ZrO2 in the polar orthorhombic Pca2₁ phase with Al on 6.25% of the cation sublattice, layered by filling adjacent cation planes ⊥ b in turn, and charge-compensating vacancies on 1.56% of O sites, cell and ions relaxed to zero stress, Zr30Al2O63 cell, single-domain state, 1 along the long axis, 3 along P measured from the fluorite phase; r2SCAN+rVV10 (remark: not checked against measurements); piezoelectric coefficient d33 -3.3 pm/V; piezoelectric coefficient d31 -4.0 pm/V; piezoelectric coefficient d32 -2.9 pm/V; piezoelectric coefficient d15 -3.7 pm/V; piezoelectric coefficient d24 12.6 pm/V; d33,f (clamped film, along c) -5.08 pm/V
aqueous cleavage of the Si-N bond of Si(OSi(OH)3)(OH)2-NHSiH3 (a cluster model of nitride with silica on it) by acid hydrolysis with H3O⁺, plus 3 explicit H2O, etchant conc. 1 M, proceeding associatively; LC-ωPBE-D3(BJ)/SMD//B3LYP-D4 (remark: this method missed its lab check; ωB97M-V's Si-N barriers are far below those from measured etch rates); ΔG‡ at 25 °C (maximum rise in G from the reactants or any prior minimum) 45.9 kJ/mol; base-10 logarithm of the per-bond Eyring rate in s⁻¹ at 25 °C and an etchant concentration of 1 mol L⁻¹ 4.8
low-density a-InGaZnO4 model with ρ = 5.53 g·cm⁻³, O atom (bonded to 1 In, 2 Ga and 1 Zn at 1.84 to 2.41 Å), quenched, defect-free, sample ID 1; r2SCAN with semicore states (remark: such values missed their lab check; a learned potential made the glass); nuclear quadrupole coupling constant C_Q of ¹⁷O -3.49 MHz
α-cristobalite SiO2(101) with 4.9 × 10¹⁴ NH2 groups per cm², reaction N-H* + SiMe3(NMe2) → N-SiMe3* + HNMe2 (first ligand exchange), lateral cell area of 1.63 nm²; HSE06-D3(BJ)//r2SCAN+rVV10 (remark: not checked against measurements; the surface is metastable, as it has a lower form); E_ads of the unreacted molecule (negative = bound) -0.69 eV; E(separated products) − E(separated reactants) -0.53 eV; pre-desorption reaction energy, from separated reactants to adsorbed products -0.95 eV; product desorption energy 0.42 eV
clean TiN(100), reaction [C4H12NSi]* + Mo(NtBu)2(NMe2)2 → NMe2* + [C4H12NSi]Mo(NtBu)2(NMe2)* (Mo(NtBu)2(NMe2)2 = bis(tert-butylimido)bis(dimethylamido)molybdenum) at a full inhibitor layer of bis(dimethylamino)dimethylsilane (bound by SiMe2(NMe2)2 → SiC4H12N* + C2H6N*; 1.1 per nm²), slab cell with a surface area of 1.78 nm²; r2SCAN+rVV10 (remark: not checked against measurements; its electronic state is in doubt); saddle-point energy relative to the isolated reactants 1.93 eV; activation barrier from the adsorbed state 2.83 eV
reaction Hhfac* → hfac* + H* on Cu(111), Hhfac: hexafluoroacetylacetone (enol), hfac: hexafluoroacetylacetonate; r2SCAN+rVV10//rev-vdW-DF2 (remark: the same calculation in rev-vdW-DF2 missed its lab check); forward barrier E_a,fwd, referenced to the adsorbed reactant 0.63 eV; energy of the activated complex relative to the reactant in the gas phase -0.04 eV
Lu-doped wurtzite AlN with Lu on 8.33% of cation sites, (0001) film, -1% epitaxial strain, one Al44Lu4N48 SQS supercell, single-domain state; DFT (r2SCAN) (remark: not checked against measurements); stress-form piezoelectric constant (e33) 1.44 C/m2; stress-form piezoelectric constant (e31) -0.67 C/m2; stress-form piezoelectric constant (e15) -0.37 C/m2; effective piezoelectric stress coefficient e31,f of a clamped film -1.15 C/m2
bare Mo(110) surface, reaction [C4H9S]* + GaMe3 → Me* + [C4H9S]GaMe2 (GaMe3 = trimethylgallium) at a full inhibitor layer of butanethiol (bound by BuSH → C4H9S* + ½ H2; 5.9 per nm²), less one molecule per cell,, 10 Pa gas pressure, 1.54 nm² cell; transition-state theory on rev-vdW-DF2//r2SCAN+rVV10 (remark: not checked against measurements; from a constrained structure, not a true saddle; the top may be a constrained point on the way into the layer; with estimated vibrations); log10 of the rate constant from the adsorbed state in s⁻¹ at 250 °C -1.4
Mn + Sr system (two neutral atoms in free space), putative electronic ground state; scalar-relativistic r2SCAN; highest occupied orbital eigenvalue ε_H at 2 Å -3.16 eV; highest occupied orbital eigenvalue ε_H at 2.2 Å -2.79 eV; highest occupied orbital eigenvalue ε_H at 2.4 Å -2.50 eV; highest occupied orbital eigenvalue ε_H at 2.6 Å -3.20 eV; highest occupied orbital eigenvalue ε_H at 2.8 Å -2.99 eV; highest occupied orbital eigenvalue ε_H at 3 Å -2.73 eV
Si + Ru system (two neutral atoms in free space), zero of energy at infinitely separated atoms, lowest electronic state obtained; scalar-relativistic ωB97M-V (remark: not checked against measurements); E_int at R = 1.1 Å 58.82 eV; E_int at R = 1.2 Å 34.99 eV; E_int at R = 1.3 Å 20.23 eV; E_int at R = 1.4 Å 10.95 eV; E_int at R = 1.5 Å 5.064 eV; E_int at R = 1.6 Å 1.341 eV
Er-doped wurtzite GaN with Er on 41.7% of cation sites, zero stress, single Ga28Er20N48 SQS, homogeneous polarization switching via the nonpolar h-BN-like phase; r2SCAN+rVV10 (remark: 4f levels left out); volume per cation at the transition state 26.69 Å^3; ratio of lattice constants c/a at the transition state 1.320; theoretical energy band gap (at the transition state) 1.53 eV
monocation [Cu(C3H4N2)2]⁺ in water solution, linear, singlet, ligand bound by 2 ring N, protonated at ring N ×2; ligand, in any protonation state: pyrazole; ωB97M-V/SMD//B3LYP-D4 with no outer waters; Cu–ligand Wiberg bond order (ring N donor) 0.28